The point defect Si$_{Ga}$ (site 1 of 2) in indium gallium aluminum phosphide (InGaAlP$_3$) (Pm, No. 6) (site fraction 1/4) was studied in optPBE-vdW (remark: doubtful), where its ΔE$_{sub}$ equals 1.44 eV.
Within MACE-MPA-0 (machine-learned potential), the point defect Pd$_{Rh}$ in intermetallic Mg$_2$RhSn (P6$_3$/mmc, No. 194) (site fraction 1/8) is found to have a ΔE$_{sub}$ of 0.01 eV.
P substituting for Se (site 2 of 2) in a sheet of Mo2SSe2Te (1 in 12) was studied in DFT-HSE06 (remark: doubtful: it includes the strain energy of another functional's geometry), where its ΔE$_{sub}$ equals 1.53 eV.
The point defect Br$_{O}$ (site 1 of 3) in silver bismuth oxide (Ag$_2$BiO$_3$) (Pnn2, No. 34) (site fraction 1/12) was studied in DFT (LDA) (remark: doubtful: it includes the strain energy of another functional's geometry), where its ΔE$_{sub}$ equals 0.48 eV.
Within DFT-PBEsol, the point defect Ag$_{Nb}$ in niobium oxide (NbO) (Pm$\bar{3}$m, No. 221) (site fraction 1/12) is found to have a ΔE$_{sub}$ of 3.51 eV.
The point defect In$_{B}$ in NaBTiO$_4$ (I$\bar{4}$, No. 82) (site fraction 1/5) was studied in DFT-r2SCAN, where its ΔE$_{sub}$ equals 3.18 eV.
Within DFT-r2SCAN, the point defect Ge$_{In}$ in intermetallic SrMg$_5$In$_2$ (Immm, No. 71) (site fraction 1/6) is found to have a ΔE$_{sub}$ of -0.35 eV.
Within r2SCAN+SOC, the point defect Cu$_{Au}$ (site 2 of 2) in strontium gold arsenide (SrAuAs) (P$\bar{6}$m2, No. 187) (site fraction 1/12) (remark: doubtful: it includes the strain energy of another functional's geometry) is found to have a ΔE$_{sub}$ of 0.44 eV.
Ti substituting for Y in MgYCu2 (Fm-3m) (1 in 8) was studied in DFT-HSE06, where its ΔE$_{sub}$ equals 0.59 eV.
The point defect Ge$_{O}$ (3-fold site) in monoclinic ZrO$_2$ (P2$_1$/c, No. 14) (site fraction 1/16) was studied in DFT-HSE06, where its ΔE$_{sub}$ equals 9.94 eV.
The point defect Sb$_{Te}$ in WMo$_2$S$_5$Te (P3m1, No. 156) (site fraction 1/7) was studied in vdW-DF2 (remark: doubtful: it includes the strain energy of another functional's geometry), where its ΔE$_{sub}$ equals 0.76 eV.
The point defect Li$_{Mg}$ in intermetallic MgPtAgGa (F$\bar{4}$3m, No. 216) (site fraction 1/8) was studied in DFT-PBEsol, where its ΔE$_{sub}$ equals -0.02 eV.
The point defect Sr$_{Ba}$ in barium vanadium oxide (BaV$_3$O$_8$) (P2$_1$/m, No. 11) (site fraction 1/4) was studied in DFT-PBEsol, where its ΔE$_{sub}$ equals 0.51 eV.
The point defect Al$_{Cu}$ in copper mercury tin sulfide (Cu$_2$HgSnS$_4$) (I$\bar{4}$2m, No. 121) (site fraction 1/8) was studied in PET-OMAD-S (machine-learned potential), where its ΔE$_{sub}$ equals -0.39 eV.
The point defect Mg$_{Nb}$ in A15 Nb$_3$Al (Pm$\bar{3}$n, No. 223) (site fraction 1/24) was studied in PET-OMat-S (machine-learned potential), where its ΔE$_{sub}$ equals 0.53 eV.
Within DFT-PBEsol, the point defect Co$_{Fe}$ in tantalum iron sulfide (Ta$_3$FeS$_6$) (P6$_3$22, No. 182) (site fraction 1/4) is found to have a ΔE$_{sub}$ of 0.20 eV.
Within DFT-HSE06, In substituting for Ta in CuAl2-type Ta2Ni (I4/mcm) (1 in 16) is found to have a ΔE$_{sub}$ of 0.74 eV.
Within DFT-r2SCAN, the point defect Te$_{P}$ in GaAl$_2$PSb$_2$ (Cm, No. 8) (site fraction 1/6) (remark: doubtful) is found to have a ΔE$_{sub}$ of 1.24 eV.
The point defect Pt$_{Ag}$ in intermetallic Sr$_6$AgCu (P$\bar{3}$1c, No. 163) (site fraction 1/4) was studied in optB88-vdW (remark: doubtful: it includes the strain energy of another functional's geometry), where its ΔE$_{sub}$ equals -1.83 eV.
The point defect Mo$_{W}$ in intermetallic WMnRu$_2$ (Fm$\bar{3}$m, No. 225) (site fraction 1/8) was studied in DFT-PBEsol, where its ΔE$_{sub}$ equals 0.21 eV.
Pd substituting for Au in Au3Cu2Zn3 (P-62m) (1 in 9) was studied in PET-OMat-S (machine-learned potential), where its ΔE$_{sub}$ equals -0.51 eV.
Be substituting for Si in FeSi2 (P4/mmm) (1 in 16) was studied in DFT-HSE06 (remark: doubtful: it includes the strain energy of another functional's geometry), where its ΔE$_{sub}$ equals -0.38 eV.
The point defect Ga$_{Ge}$ (next to 4 Co, 1 Pd and 4 Pt) in palladium platinum cobalt germanide (PdPtCo$_2$Ge$_2$) (P4mm, No. 99) (site fraction 1/8) was studied in DFT-PBEsol, where its ΔE$_{sub}$ equals 0.18 eV.
Within SCAN, Co substituting for Ni in NiZnAs (F-43m) (1 in 8) (remark: doubtful: it includes the strain energy of another functional's geometry) is found to have a ΔE$_{sub}$ of 0.69 eV.
Within DFT (LDA), Ni substituting for Pt in fluorite-type PtSn2 (Fm-3m) (1 in 8) is found to have a ΔE$_{sub}$ of 0.85 eV.
Within DFT-r2SCAN, the point defect Na$_{Ca}$ in intermetallic BaCaMg (C2/m, No. 12) (site fraction 1/12) is found to have a ΔE$_{sub}$ of 0.12 eV.
Within DFT-HSE06, the point defect Zr$_{Ta}$ (12-fold site) in tantalum boride (Ta$_3$B$_2$) (P4/mbm, No. 127) (site fraction 1/24) is found to have a ΔE$_{sub}$ of 1.20 eV.
The point defect P$_{C}$ (next to 3 Hf, 2 Nb and 1 Ta) in hafnium tantalum niobium carbide (Hf$_3$Ta$_2$NbC$_6$) (P$\bar{1}$, No. 2) (site fraction 1/12) was studied in OFR2 (remark: doubtful: it includes the strain energy of another functional's geometry), where its ΔE$_{sub}$ equals 1.48 eV.
Within WC, the point defect Au$_{Pd}$ in intermetallic RhPdGa (I4mm, No. 107) (site fraction 1/9) (remark: doubtful: it includes the strain energy of another functional's geometry) is found to have a ΔE$_{sub}$ of 0.47 eV.
The point defect Sb$_{P}$ in Al$_7$PAs$_6$ (Cm, No. 8) (site fraction 1/5) was studied in DFT-r2SCAN, where its ΔE$_{sub}$ equals 1.18 eV.
The point defect P$_{O}$ in Ba$_3$SiO (Imma, No. 74) (site fraction 1/6) was studied in DFT-PBEsol, where its ΔE$_{sub}$ equals 4.55 eV.
The point defect H$_{O}$ (3-fold site) in YSeO$_3$F (P2$_1$/c, No. 14) (site fraction 1/12) was studied in r2SCAN+rVV10, where its ΔE$_{sub}$ equals 4.57 eV.